r²SCAN predicts that GdAg4Cd (F-43m) has a net magnetic moment of 0.00 μB per atom.

r²SCAN predicts that a SrPd$_{3}$Zn$_{2}$(11$\bar{2}$0) slab (No. 191) has a surface energy of 1.25 J/m².

r²SCAN predicts that Er$_{2}$GeO$_{5}$ (No. 14) has a lattice thermal conductivity in its best direction at 300 K by the Boltzmann equation in r2SCAN of 4.54 W/(m K).

r²SCAN+rVV10 predicts that Tm$_{13}$In$_{2}$ (No. 12) has a volume of 28.2 Å³ per atom.

r²SCAN gives Y$_{4}$In$_{2}$O (No. 139) a density of 5.66 g/cm³, an energy above competing phases of 49 meV/atom, a cohesive energy of 4.74 eV/atom and a states at Fermi level of 0.17 per eV per atom.

a calculation of effective masses (r²SCAN on HSE06's structure, without spin-orbit coupling) gives ZrTaO$_{4}$ (No. 12) (remark: or more) a holes' least distance to the next band, among the states near their edge of 3.00 eV, a hole mass in the heaviest direction of 50 mₑ and a holes' distance to the next band at their edge of 3.00 eV.

HSE gives Na$_{4}$PbO$_{4}$ (No. 2) a calculated least direct gap of 2.82 eV and a calculated band gap with spin-orbit coupling of 2.82 eV.

Kwant, on bands from HSE06 with spin-orbit coupling gives In2Ge2O7 (Fd-3m) (remark: or more) a tunnelling resistance at zero bias of 5 log₁₀ of Ω cm².

r²SCAN+rVV10 gives V$_{7}$Ge (No. 229) a volume of 13.1 Å³ per atom.

r²SCAN predicts that ThCr2Si2-type LaCo$_{2}$Si$_{2}$ has a shear modulus of 75 GPa and a Young's modulus of 184 GPa.

r²SCAN predicts that Heusler Cu2HfAl (Fm-3m) has a ratio of the second-greatest to the greatest of the three principal plasma energies of 1, a share of sunlight that a flat surface absorbs of 47 %, a transmittance of daylight through a film 200 nm thick of 0.00 %, a plasmonic quality −ε1/ε2 at 555 nm of 0.12, a reflectance at 555 nm of 49 % and a contrast of the reflectance between polarisations at 555 nm of 0 points.

Measurements on AgInTe2 (I-42d) find an electronic permittivity of 11.9 (298 K). r²SCAN gives chalcopyrite AgInTe$_{2}$ an electronic permittivity by r2SCAN of 9.79.